Calculations on Ta3Ni2Si (Fd-3m) with r2SCAN+rVV10 yield a V/N of 14.2 Å3/atom.
With HSE06 hybrid DFT, we obtain for Mg2Hf3Ta2O13 (P-1) (without spin polarization) a V/N of 13.8 Å3/atom.